DFT results

HSE06 hybrid DFT gives Mn on Si's site in 4H-SiC (P63mc) (4H polytype, charge +1, spin 1, on the hexagonal site of Si, about C3v symmetry, nucleus: Si with 4 C at 1.88 to 1.90 Å, 3.1 Å from the atom with the most spin, mean of 9 alike) (remark: may be spin-contaminated; the isotropic part lacks core polarization) a principal ²⁹Si hyperfine value (smallest in size) of -13.2 MHz, a principal ²⁹Si hyperfine value (middle in size) of -13.7 MHz and a principal ²⁹Si hyperfine value (largest in size) of -16.7 MHz. HSE06 hybrid DFT gives a complex of substitutional Zn and substitutional Zn in diamond cubic silicon (Fd-3m) (charge -1, spin 1/2, about C2h symmetry, nucleus: Si with 3 Si at 2.33 to 2.36 Å and 1 Zn at 2.38 Å, with the most spin, mean of 4 alike) (remark: probably depends on the cell's size; the isotropic part lacks core polarization) a principal ²⁹Si hyperfine value (smallest in size) of -23.1 MHz, a principal ²⁹Si hyperfine value (middle in size) of -23.6 MHz and a principal ²⁹Si hyperfine value (largest in size) of -63.7 MHz. HSE06 hybrid DFT predicts that As on N's site in beta-Si3N4 (P63/m) (charge +1, spin 1/2, on the N site with 3 Si at a mean 1.73 Å, about C3h symmetry, nucleus: Si with 4 N at 1.72 to 1.74 Å, 3.98 Å from the atom with the most spin, mean of 6 alike) (remark: this charge is never the stable one; the isotropic part lacks core polarization) has a principal ²⁹Si hyperfine value (smallest in size) of -0.46 MHz, a principal ²⁹Si hyperfine value (middle in size) of -0.61 MHz and a principal ²⁹Si hyperfine value (largest in size) of -1.15 MHz. HSE06 hybrid DFT gives a complex of an Al atom occupying a Si lattice site and an interstitial F atom in alpha-quartz silica (P3$_2$21) (charge +1, spin 1/2, about C1 symmetry, nucleus: Si with 4 O at 1.60 to 1.62 Å, 3.63 Å from the atom with the most spin) (remark: a lower, rearranged state exists; HSE06, which gave the structure, may spread the hole too far; the isotropic part lacks core polarization) a principal ²⁹Si hyperfine value (smallest in size) of 10.2 MHz, a principal ²⁹Si hyperfine value (middle in size) of 11.6 MHz and a principal ²⁹Si hyperfine value (largest in size) of 11.8 MHz. HSE06 hybrid DFT gives a complex of a N atom occupying an O lattice site and an interstitial H atom in tetragonal hafnium silicate (I4$_1$/amd) (charge +1, spin 1/2, about C1 symmetry, nucleus: Si with 3 O at 1.60 to 1.61 Å and 1 N at 1.75 Å, 1.75 Å from the atom with the most spin) (remark: this charge is never the stable one; the isotropic part lacks core polarization) a principal ²⁹Si hyperfine value (smallest in size) of 27.8 MHz, a principal ²⁹Si hyperfine value (middle in size) of 28.5 MHz and a principal ²⁹Si hyperfine value (largest in size) of 29.0 MHz. HSE06 hybrid DFT predicts that a vacancy of N in Si2N2O (Cmc21) (charge 0, spin 1/2, about C1 symmetry, nucleus: Si with 1 O at 1.62 Å and 2 N at 1.72 to 1.74 Å, with the most spin) (remark: a lower, rearranged state exists; the state is in doubt; the isotropic part lacks core polarization) has a principal ²⁹Si hyperfine value (smallest in size) of -628 MHz, a principal ²⁹Si hyperfine value (middle in size) of -630 MHz and a principal ²⁹Si hyperfine value (largest in size) of -763 MHz.